Q: What does r2SCAN meta-GGA give for RhPt3Sn2 (space group Pmc21)?
A: The mean Bader basin volume (Rh) is 16.8 Å³, the mean Bader basin volume (Pt) is 18.5 Å³ and the mean Bader basin volume (Sn) is 14.5 Å³.

Task: estimate the r2SCAN meta-GGA result for Zr3Fe2Si4 (space group C2/m).
Answer: mean Bader basin volume (Zr) 14.0 Å³, mean Bader basin volume (Fe) 13.6 Å³ and mean Bader basin volume (Si) 17.8 Å³

Task: estimate the r2SCAN+rVV10 result for Cs2Li2ZrTe4 (space group C222).
Answer: mean Bader basin volume (Cs) 40.9 Å³, mean Bader basin volume (Li) 4.1 Å³, mean Bader basin volume (Zr) 17.5 Å³ and mean Bader basin volume (Te) 57.0 Å³

Task: estimate the r2SCAN+rVV10 result for Cs2WS4 (space group P21/m).
Answer: mean Bader basin volume (Cs) 37.7 Å³, mean Bader basin volume (W) 15.2 Å³ and mean Bader basin volume (S) 35.6 Å³